Simulation summary

Ag₃IrBa₄ (space group #6) by r2SCAN => Ba 5p electron count per atom (filled states) 6.0, E_F-referenced center of mass of the occupied Ba 5p partial DOS -14.13 eV, Ir 5d electron count per atom (filled states) 8.8, E_F-referenced center of mass of the occupied Ir 5d partial DOS -1.48 eV, Ag 4d electron count per atom (filled states) 9.9, E_F-referenced center of mass of the occupied Ag 4d partial DOS -5.00 eV
CoIrSi (space group P4/nmm) by r2SCAN => Co 3d electron count per atom (filled states) 7.9, E_F-referenced center of mass of the occupied Co 3d partial DOS -2.51 eV, Ir 5d electron count per atom (filled states) 8.1, E_F-referenced center of mass of the occupied Ir 5d partial DOS -3.41 eV, Si 3p electron count per atom (filled states) 2.9, E_F-referenced center of mass of the occupied Si 3p partial DOS -5.05 eV
RuCa₂BaO₅ (space group #71) by r2SCAN => Ba 5p electron count per atom (filled states) 5.9, E_F-referenced center of mass of the occupied Ba 5p partial DOS -12.85 eV, Ru 4d electron count per atom (filled states) 5.9, E_F-referenced center of mass of the occupied Ru 4d partial DOS -4.13 eV, O 2p electron count per atom (filled states) 5.2, E_F-referenced center of mass of the occupied O 2p partial DOS -3.90 eV
ZnNi₅La₁₂ (space group #71) by r2SCAN => Zn 3d electron count per atom (filled states) 10, E_F-referenced center of mass of the occupied Zn 3d partial DOS -6.87 eV